Computed values

Task: estimate the PBEsol result for Cd substituting for Si in SiO2 [I-42d] (1 in 16).
Answer: ΔE_sub 10.69 eV

Task: estimate the r2SCAN result for the (11-20) facet of YZrP2 [R-3m, No. 166] (13.3 Å thick film).
Answer: calculated VBM–CBM gap 0.00 eV

Task: estimate the PBEsol result for a neutral Mg vacancy (next to 2 Bi and 10 Mg) in Mg14MnBi [P-6m2] (32-atom cell).
Answer: density of states within about 0.4 eV of the Fermi energy 0.490 states/eV per atom, spin polarisation in the vicinity of the Fermi level -15.89 %, net μ_spin per cell 6.775 μ_B and maximum site-projected spin moment 3.792 μ_B

Task: estimate the PBEsol result for the (110) facet of BaUTe4 [C2/m, No. 12] (11.1 Å thick film).
Answer: total magnetic moment per atom 0.33 μB/atom

Task: estimate the HSEsol result for a neutral Pt vacancy in Co2Pt3Ni [P-3] (36-atom cell) (remark: doubtful: the cells may be in different spin or electronic states, so their differences needn't come from the stated change).
Answer: density of states within about 0.4 eV of the Fermi energy 0.291 states/eV per atom, spin polarisation in the vicinity of the Fermi level -3.33 %, net μ_spin per cell 38.3 μ_B and maximum site-projected spin moment 2.417 μ_B

Q: What does r2SCAN+D3(BJ)-ATM give for the (11-20) facet of ZnGa4As4S [R3m, No. 160] (4.0 Å thick film)?
A: The ionization potential is 5.51 eV.

Q: What does PBEsol give for Zr2TiGeO8 [Cmmm, No. 65]?
A: The volume is 11.3 Å³/atom.

Task: estimate the r2SCAN+rVV10 result for a two-dimensional structure of Hf2PtS3Se3 [Cm, No. 8] (1 ML).
Answer: hole eff. mass (directional harmonic avg.) 0.287 m0